We ran r²SCAN on Ag5InGa2 in Immm, orthorhombic and found that its DOS(E_F) is 0.29 per eV per atom.
We ran r2SCAN+rVV10 on Ba2AgAs3 in Fmmm, orthorhombic and found that its PDOS(E_F) of barium 5d orbitals per eV per atom of Ba is 0.16, its PDOS(E_F) of silver 4d orbitals per eV per atom of Ag is 0.029, its PDOS(E_F) of arsenic 4s orbitals per eV per atom of As is 0.043 and its PDOS(E_F) of arsenic 4p orbitals per eV per atom of As is 0.36.
When SrTeO4 in Pbcn is calculated with r²SCAN, the stiffness matrix element C44 is 40.3 GPa, the stiffness matrix element C55 is 49.6 GPa and the stiffness matrix element C66 is 5.8 GPa.
When melilite-type Dy2Be2GeO7 is calculated with r²SCAN, the conduction-band effective mass parallel to the ab plane is 0.47 m_0 and the electron effective mass m_e* along the c direction is 0.60 m_0.
When CaY2Bi2 in P4/mbm, tetragonal is calculated with r2SCAN+rVV10, the reflectivity for light of wavelength 450 nm is 39 %, the reflectivity for light of wavelength 550 nm is 39 %, the reflectivity for light of wavelength 633 nm is 40 % and the reflectivity for light of wavelength 650 nm is 41 %.
When HgGeSe in P21/m is calculated with r2SCAN+rVV10, the ⟨q_Bader⟩(Hg) is 0.01 e, the ⟨q_Bader⟩(Ge) is 0.68 e and the ⟨q_Bader⟩(Se) is -0.69 e.
We ran r2SCAN shifted to the HSE06 gap on CuScS2 in Pnma, orthorhombic and found that its refractive index for 589 nm light polarised parallel to the a-axis is 3.05, its n_b(589 nm) is 3.24 and its refractive index for 589 nm light polarised parallel to the c-axis is 3.32.
When Rb2CdPaSe4 in P2/m is calculated with r2SCAN+rVV10 shifted to the HSE06 gap, the refractive index n for 589 nm light polarised almost normal to the a–b plane is 2.25, the n (λ = 589 nm, E at 5° to a) is 2.40 and the n_b(589 nm) is 2.44.